* amorphous multicomponent oxide with In, Ga and Zn cations in a mole ratio of 2:1:3, O atom (bonded to 1 In, 1 Ga and 2 Zn; 3.34 Å from the defect) at an O vacancy holding two H (charge +2; as one H on metal and a hydroxyl; the missing O was bonded to 1 In and 3 Zn; nearest metals Zn at 1.7 Å, Zn at 2.2 Å, Zn at 2.2 Å, In at 2.5 Å and Zn at 3.0 Å): HSE06 on r²SCAN geometries (remark: such values missed their lab check; a learned potential made the glass) quadrupole coupling C_Q of ¹⁷O 4.29 MHz
* reduced-density amorphous InGaZnO4 (ρ = 4.75 g cm⁻³), Zn atom (bonded to 4 O; 3.29 Å from the defect) at an O vacancy (charge +2; the missing O was bonded to 1 In and 3 Zn; nearest metals In at 2.0 Å, Zn at 2.0 Å, Zn at 2.3 Å, Zn at 3.1 Å and Zn at 3.2 Å): HSE06 on r²SCAN geometries (remark: such values missed their lab check; a learned potential made the glass) quadrupole coupling C_Q of ⁶⁷Zn -23.6 MHz
* H-covered Si(001)-2×1, reaction SnH4(g) + H* → SnH3* + H2(g) (exchange with a surface group; the molecule's Sn atom gives one of its own H atoms to the leaving group, and takes the surface's) at a surface Si atom, 2.36 nm² cell: ωB97M-V//r²SCAN+rVV10 (remark: not checked against measurements) activation barrier (from the adsorbed state) 2.30 eV, transition-state energy (relative to the separated reactants) 1.98 eV, reverse barrier (from the adsorbed products) 2.45 eV, overall barrier (largest rise from any state to a later one, desorption included) 2.30 eV
* a-Si2N2O, one Kr atom, diffusion bottleneck of a single cell, ring with 6 Si, 3 N and 3 O, center 1.46 Å from the nearest atom of the guest-free host, shortest contact d(Kr–Si) = 2.24 Å: r²SCAN+rVV10 (remark: a learned potential made the glass; bonds of the glass change) length of the hop over the barrier 4.2 Å, largest net move of an atom of the glass in the hop over the barrier 1.7 Å, barrier of that single hop from its shallower side (at coarser settings) 1.80 eV, barrier of that single hop from its deeper side (at coarser settings) 3.21 eV
* loss of H⁺ from [Ru(HSO4)(H2O)5]²⁺ to form [Ru(SO4)(H2O)5]⁺ in aqueous solution, ligand, in any protonation state: sulfate: r²SCAN-D4/SMD//B3LYP-D4 with no outer waters and a literature proton hydration energy (remark: the same calculation in ωB97M-V/SMD missed its lab check; the method's mean absolute error on like measurements is 4.0 log units) pKa at 25 °C -11.3
* amorphous multicomponent oxide with In, Ga and Zn cations in a mole ratio of 4:2:3, In atom (neighbours O at 2.06, 2.12, 2.14, 2.14 and 2.17 Å; nearest metal Ga at 2.87 Å; 2.61 Å from the defect) at interstitial H (charge +1; as a hydroxyl; nearest metals Zn at 2.5 Å, In at 2.6 Å, In at 2.9 Å, In at 3.1 Å and Ga at 3.2 Å): HSE06 on r²SCAN geometries (remark: such values missed their lab check, which had only other elements; a learned potential made the glass) quadrupole coupling C_Q of ¹¹⁵In 290 MHz, field-gradient asymmetry η 0.54
* perovskite-phase SrTiO3 with 2 indium substituted for titanium and 1 oxygen vacancy for every 8 formula units, lowest-energy config. found, stress = 0, SG P1, pseudocubic a ≤ b ≤ c: GGA-PBEsol (remark: the same calculation in PBEsol on the r2SCAN+rVV10 structure missed its lab check) optical permittivity along a 5.43, optical permittivity along b 5.23, optical permittivity along c 5.27
* oxygen vacancy (V_O) with adjacent aluminum-for-hafnium substitution (2 Al for 2 Hf) near the interface of amorphous In2O3 with amorphous HfO2, 5.4 Å into the a-HfO2 from interface 1: HSE06 hybrid DFT (remark: one site in one model) net spin moment (charge state 0) 0.00 μB
* gaseous HfBr2, name: hafnium dibromide: ωB97X-D3(BJ) Hirshfeld charge on the Hf atom 0.39 e, Hirshfeld charge on each Br atom -0.20 e
* wurtzite Zn0.67Mg0.33O containing 8.33 at.% beryllium relative to total cations, zero stress, one Zn28Mg16Be4O48 special quasirandom structure (SQS), single-domain: HSE06 hybrid DFT (remark: not checked against measurements) piezoelectric constant e33 1.34 C/m², piezoelectric constant e31 -0.56 C/m², piezoelectric constant e15 -0.37 C/m², piezoelectric constant e31,f of a clamped film -1.24 C/m²
* Rh (Fm-3m), free-standing 1.1 nm thick (111) film, 5 atomic layers, with 8 N atoms/nm² adsorbed in an ordered layer on the top face: PBEsol on rescaled r²SCAN geometries (remark: not checked against measurements) adsorption energy per N atom (against ½ N2, negative if bound, without zero-point energy) -0.18 eV
* wurtzite aluminium nitride, aluminum–nitrogen divacancy (VAl–VN), charge +3, spin 3/2, about Cs symmetry, nucleus: Al with 4 N at 1.87 to 1.89 Å, 1.89 Å from the atom with the most spin, mean of 2 alike, the higher in isotropic coupling's size of 2 such: DD-PBE0 on HSE06 geometries (remark: a state with opposed spins is lower; the ground state is unsure; the isotropic part lacks core polarization) isotropic ²⁷Al hyperfine coupling a -9.60 MHz, axial ²⁷Al hyperfine coupling b (A∥ = a + 2b) 0.30 MHz
* O-site N dopant in amorphous InGaZnO (In/Ga/Zn = 2/3/1), O site, originally CN = 3 with r(O–Ga) = 1.81, 1.87 Å and r(O–In) = 2.25 Å: HSE06 hybrid DFT (remark: a learned potential made the glass; not checked against measurements, and a related check on crystals missed; a single hole may be bound too weakly; one site in one model) effective correlation energy U -0.44 eV
* second transition state in the aqueous oxidation of the Ge-S bond of GeH2(OH)-SGeH3 (a cluster model of GeS2) by H2O2, 3 further explicit waters, etchant at 1 mol/L, multistep oxidation; at this point: 2 H transfers: ωB97M-V/SMD//B3LYP-D4 Ge-S Wiberg bond order (bond to the leaving group) 0.69, intrinsic atomic orbital charge on the central Ge 0.91 e, intrinsic atomic orbital charge on the leaving S 0.41 e
* In-Ga-O in the amorphous phase (In:Ga at. ratio 1:2), O atom (bonded to 2 In and 1 Ga at 1.86 to 2.15 Å), quenched structure 2, no defects: r²SCAN with semicore states (remark: such values missed their lab check; a learned potential made the glass) quadrupole coupling C_Q of ¹⁷O 4.30 MHz
* perovskite LaAlO3, (111) film at 0% biaxial strain, space group Imma, pseudocubic axes a ≤ b ≤ c, single domain at 0 K and fixed strain: DFT-LDA (remark: not checked against measurements) mean static permittivity 25.5, static permittivity normal to the film 24.4, static permittivity along a 25.1, static permittivity along b 25.7, static permittivity along c 25.6
* cubic boron monoarsenide (F-43m), oxygen substituting for arsenic (OAs), Q = -1 e, N_unpaired = 2, off-site relaxation of O, free-carrier scattering omitted, N_defect = 1 x 10^20 cm^-3, at 300 K within the RTA: PBEsol (partly with r²SCAN force constants) + T-matrix and Boltzmann transport (remark: the same calculation in r2SCAN missed its lab check on dopants that give free carriers; leaves out scattering by the defect's spin or reorientation; from a small supercell, whose images affect the defect strongly) phonon frequency (below which 50% of the heat is carried) 1.9 THz, phonon mean free path (below which 50% of the heat is carried) 550 nm
* SiIN(C(CH3)(NCH3))(CH3) adsorbed on Si-terminated MnP-type RhSi(011) (axes b < a < c): rev-vdW-DF2 (remark: this method missed its lab check) formation energy (against CH4(g), NH3(g), SiH4(g), HI(g) and H2(g)) 0.52 eV
* *Ni(CH2CHCH2) → *Ni(CH2CHCH) + *H on the Al/Ni-terminated NiAl(110) facet: optB88-vdW//rev-vdW-DF2 (remark: this method puts whole depositions too far uphill) reaction energy (each species adsorbed separately) 0.65 eV
* splitting of chemisorbed SiF3N(CH3)2 into adsorbed SiF2N(CH3)2 and a fluorine adatom on Si-terminated NiSi2(111): rev-vdW-DF2 (remark: this method missed its lab check; DFT didn't follow the whole path) activation barrier from the adsorbed reactant 0.54 eV, energy of the transition state relative to the gas-phase reactant 0.05 eV
* clean monoclinic HfO2(-111) surface, one impact of a neutral 5 eV O atom, perpendicular impact on a slab at 0 K, lateral offsets of 0.80 Å from O lying 1.2 Å below the uppermost host atom and 1.59 Å from Hf lying 1.2 Å below it, depth negative above that atom: r²SCAN molecular dynamics (remark: the total energy wasn't well conserved; one trajectory, not a mean) gain in potential energy (at 1.2 fs) -0.08 eV, gain in potential energy (at 9.2 fs) -0.20 eV, gain in potential energy (at 17.1 fs) -0.42 eV, gain in potential energy (at 24.8 fs) -0.54 eV, gain in potential energy (at 32.8 fs) -0.34 eV, gain in potential energy (at 40.7 fs) 2.69 eV
* cubic carbon (Fd-3m), native carbon interstitial next to a native carbon interstitial (C_i–C_i), charge +1, C2h symmetry, local vibrational mode: the 5th highest of 5 found about its light atoms: r2SCAN meta-GGA (remark: the defect has a further local mode, which wasn't calculated) harmonic wavenumber 1407 cm-1, harmonic wavenumber (¹³C in place of ¹²C at both of the defect's C) 1395 cm-1
* the gas-phase dissociative ionization e⁻ + P(tBu)Cl2 → PCl2⁺ + tBu + 2 e⁻: CCSD(T)//ωB97X-D3(BJ) (remark: not checked against measurements) thermochemical threshold energy at 0 K 11.44 eV
* interstitial Cs in amorphous SiO2, defect charge +1, E_F at mid-gap, mean over cells (lowest-energy site in each): DD-PBE0 on r²SCAN geometries (remark: not checked against measurements; a learned potential made the glass) solution energy (against a free Cs atom) -3.80 eV
* migration of the O atom from a deeper site toward the Al-terminated (100) surface of RuAl, 1.4 O/nm², subsurface (≤ 2.15 Å deep) → surface, most stable site of each: BEEF-vdW + harmonic transition-state theory on rescaled rev-vdW-DF2 geometries and vibrations (remark: not checked against measurements) log10 of the rate constant in s⁻¹ (200 °C) 10.5, log10 of the rate constant in s⁻¹ (300 °C) 11.0, log10 of the rate constant in s⁻¹ (400 °C) 11.3
* Zr-doped o-HfO2 (Pca2₁) at 25% of the cation sites, with the dopants layered in successive adjacent cation planes perpendicular to a, zero stress, Hf24Zr8O64 supercell, homogeneous polarization switching via the tetragonal phase: r2SCAN meta-GGA (remark: the same calculation in r2SCAN+rVV10 missed its lab check; real films switch at far lower fields) intrinsic coercive field from the path's steepest slope (forward) 16.9 MV/cm, intrinsic coercive field from the path's steepest slope (backward) 16.7 MV/cm
* 180° domain wall on the (11-20) plane in wurtzite Al0.917Sc0.042Y0.042N, armchair 180° wall, one random site decoration, 240 sites: r²SCAN+rVV10 lattice constant a (of a single domain) 3.151 Å, lattice constant c (of a single domain) 5.015 Å
* adsorption structure of SiH4 on bare, non-hydroxylated β-Mo2N(001), coverage 0.69 per nm², reacted: split into SiH (on Mo) and 3 × H (on Mo), 3 Si-H bonds opened: RPBE (remark: the same calculation in r2SCAN+rVV10 missed its lab check; the surface is metastable, as it has a lower form; other products may be lower) reactive adsorption energy from the gas (negative if exothermic) -2.07 eV
* cassiterite (tin(IV) oxide), tin-site vacancy next to the hydrogen interstitial (V_Sn–H_i), lowest-energy configuration for each charge state: HSE06 hybrid DFT (remark: not checked against measurements) transition level above valence band (-2/-3) 2.14 eV, pressure coefficient of the transition level's height above the valence band (-2/-3) 7 meV/GPa, pressure coefficient of the transition level's depth below the conduction band (-2/-3) 48 meV/GPa
* InAl7N8 (Cm), Mo on In's site, an ordered alloy: r2SCAN meta-GGA distance from the Mo atom to its nearest neighbour, N (charge 0) 1.98 Å, displacement of the Mo atom from the lattice site (charge 0) 0.19 Å, distance from the Mo atom to its nearest neighbour, N (charge -1) 2.04 Å, displacement of the Mo atom from the lattice site (charge -1) 0.18 Å
* 180° domain wall on the (10-10) plane in wurtzite GaN, zigzag IDB*, -2% biaxial strain in the c-plane: r²SCAN+rVV10 (remark: not checked against measurements) wall energy 383.7 mJ/m², barrier for the whole wall to move one step 660.1 mJ/m², field that removes the barrier for the whole wall to move at 0 K 32 MV/cm, change in polarization across the wall 285.3 μC/cm²
* hydroxylated (0001) face of hexagonal wurtzite ZnO with OH in bridging positions at 5.6 groups per nm², reaction O-H* + RuO4 → O-RuO3(OH)*, 1.08 nm² periodic slab, gas held at 10 Pa: transition-state theory on HSE06-D3(BJ)//r²SCAN+rVV10 (remark: r2SCAN+rVV10 missed its lab check on sticking probabilities; a higher saddle may lie on the way; includes a rearrangement of the surface; its electronic state is in doubt; the path was followed in a higher electronic state; the polar slab has an unscreened field) Arrhenius activation energy of the reaction from the adsorbed state (250 °C) 0.41 eV, log10 of the rate constant of the reaction from the adsorbed state in s⁻¹ (250 °C) 8.8, log10 of the forward rate per site in s⁻¹, ignoring the reverse reaction (250 °C) 3.9